Computed values

1. MoS2, P substituting for S (PS) in a sheet, sublattice concentration 1/24: PBEsol ΔE_sub 2.09 eV
2. ScCu2InO4 in No. 164, neutral In vacancy defect (VIn), biaxially strained by -1% in the (0001) plane, supercell of 32 atoms, pure-element chemical potentials: MACE-MPA-0 (machine-learned potential) E_form 5.07 eV